A neutral Ru-on-Ni antisite (next to 11 Ni and 1 Ru) in RuNi8 (I4/mmm) (27-atom cell, Ni-rich) was studied in r²SCAN+rVV10, where its defect formation energy equals 0.21 eV. Within PBEsol, Co3AuN (Pm-3m) is found to have a DOS within ~0.4 eV of E_F of 1.060 states/eV per atom, a spin polarization ratio near the Fermi energy of -66.23 % and a largest atomic spin magnetic moment of 1.340 μB. Zn4Mg3O7 (Imm2, #44) was studied in HSE06, where its computed maximum gap around the Fermi energy equals 3.341 eV and its computed E_LUMO − E_HOMO equals 3.341 eV. Cu-site Ag (Ag(Cu)) in CuCo2MnN (P2/m, #10) (substituted fraction x = 1/6) was studied in PBEsol, where its length of lattice vector a equals 3.699 Å, its lattice parameter b equals 3.696 Å, its unit-cell edge length c equals 3.741 Å, its ⟨d⟩ from the doped site to its 12 NNs equals 2.716 Å and its volumetric strain based on volume per atom equals 1.352 %. In4AuAg5Sb4 (P-1, #2) was studied in r2SCAN (remark: doubtful: a label or description may not fit the structure that was computed), where its E_mix (ref. Au3In2Sb2 and Ag3In2Sb2, both C2/m) equals -2.866 meV/atom. ZnRh3Hf4 (I4/mmm, #139) was studied in PBEsol (remark: without LO-TO splitting), where its highest phonon wavenumber at q = 0 (without LO–TO splitting) equals 188 1/cm. Within r2SCAN, the (100) facet of CuTi2H2 (I4/mmm, #139) (4.7 Å thin film) is found to have a z_max − z_min of the slab's atomic positions of 3.558 Å and a minimum distance between any two atoms of 1.840 Å. SnTa2HfSe8 (P2/m, #10) was studied in LDA (remark: doubtful: it includes the strain energy of another functional's geometry), where its formation energy from the elements equals -0.78 eV atom⁻¹. Within r2SCAN, the (100) surface of BaMgPtGe2 (I-4m2) (8.8 Å film) is found to have a work function of 3.25 eV. A neutral Sc-on-Nb antisite in Ba3ScNb2O9 (P-3m1) (45-atom cell, from the pure elements) was studied in AM05 (remark: doubtful: it includes the strain energy of another functional's geometry), where its defect formation energy equals -2.37 eV. Yb2CoNi3Si4 (C222) was studied in r2SCAN (remark: doubtful), where its E_mix (ref. YbNi2Si2 and YbCo2Si2, both I4/mmm) equals 1.198 meV/atom. Within r2SCAN, the (11-20) facet of RhSrF6 (R-3m, #166) (3.6 Å thin film) is found to have a mean NN distance of 1.988 Å, a z_max − z_min of the slab's atomic positions of 2.578 Å and a minimum distance between any two atoms of 1.905 Å. Within PBEsol, rubidium manganese trichloride (P4/mbm, #127) (remark: not the ground state) is found to have a largest atomic spin magnetic moment of 4.442 μB. In the lab, RbMnCl3 (phase not stated) shows an ordered moment of 3.9 μB (for Mn, 4.2 K, from (100)+(003)+(101) magnetic lines, neutron diffraction). O-site N (N(O)) (site 3 of 5) in alpha-nickel molybdate (x_N = 3.12%) was studied in HSE03, where its computed E_LUMO − E_HOMO equals 1.596 eV, its total spin moment per cell equals 15 μB and its largest atomic spin magnetic moment equals 1.711 μB. ordered Y2Si1.5Ge0.5O7 (P21, #4) was studied in r2SCAN, where its isotropic aggregate V_S equals 3.873 km/s and its θ_D from elastic constants equals 557.1 K. Zn-site Al (Al(Zn)) in PtZnLa2O6 (C2/m, #12) (substituted fraction x = 1/4) was studied in r²SCAN+D3(BJ)-ATM, where its total spin moment per cell equals 1 μB and its largest atomic spin magnetic moment equals 0.289 μB. Within LDA, a neutral Na vacancy (site 1 of 2) in Na2LiTlCl6 (R3) (40-atom cell) is found to have a total spin moment per cell of 1 μB. Within r²SCAN+SOC, the (10-11) facet of Zn2BaSb2 (P-3m1, #164) (10.5 Å thin film) is found to have a surface formation energy of 0.29 J/m2. Within r2SCAN, the (10-10) surface of Zr6PdTe2 (P-62m) (6.7 Å film) is found to have a surface formation energy of 1.35 J/m2. Within r2SCAN, P-site Se (Se(P)) (site 5 of 5) in Ga5InP5As (Cm, #8) (substituted fraction x = 1/15) is found to have a ΔE_sub of 0.62 eV. A neutral Fr monovacancy (V(Fr)) in SnFrBr3 (Pm-3m, #221) (35-atom supercell, referenced to the pure elements) was studied in PBEsol, where its defect formation energy equals 3.06 eV. The (100) facet of Zn5Au2Ir (I4/mmm, #139) (6.0 Å thin film) was studied in r2SCAN (remark: doubtful: the cells may differ in a second way, such as a distortion that only some of them made, so their differences needn't come from the stated change), where its z_max − z_min of the slab's atomic positions equals 4.638 Å. Within r2SCAN, the (001) facet of scheelite lutetium phosphate (13.7 Å thin film) is found to have an electron affinity χ of 1.84 eV. Within r2SCAN, the (100) facet of Al3PdSr (I4mm, #107) (6.5 Å thin film) (remark: doubtful) is found to have a DOS within ~0.2 eV of E_F of 0.459 states/eV per atom. Within mBEEF, the (110) facet of PdMoTiZr (F-43m, #216) (9.1 Å thin film) is found to have a work function of 4.27 eV. Within PET-MAD-S 1.6 (machine-learned potential), HgCu2GeS3Te (Cm, #8) is found to have a cell volume per atom of 21.9 A^3/atom. Within HSE06, the (010) facet of RuTiO3 (P21/m, #11) (11.0 Å thin film) is found to have a surface formation energy of 1.53 J/m2. Within v2-sregTM, GaPd14Mn (P4/mmm, #123) is found to have a DOS within ~0.4 eV of E_F of 1.167 states/eV per atom, a spin polarization ratio near the Fermi energy of -1.81 % and a largest atomic spin magnetic moment of 3.966 μB. The (110) surface of YScInAl (F-43m) (10.0 Å film) was studied in rev-vdW-DF2 (remark: doubtful: it includes the strain energy of another functional's geometry), where its surface formation energy equals 1.17 J/m2. The (101) facet of Rh5NbMg4 (P4/mmm, #123) (12.2 Å thin film) was studied in HSE06, where its DOS within ~0.2 eV of E_F equals 0.370 states/eV per atom. A neutral S vacancy in CaAl2S2Se2 (Cccm) (56-atom cell, from the pure elements) was studied in LDA (remark: doubtful: it includes the strain energy of another functional's geometry), where its defect formation energy equals 3.64 eV. A neutral In-on-P antisite (next to 1 Ga and 3 In) in In7GaP4As4 (Pmm2) (32-atom cell, from the pure elements) was studied in HSE06 (remark: doubtful: it includes the strain energy of another functional's geometry), where its defect formation energy equals 2.78 eV.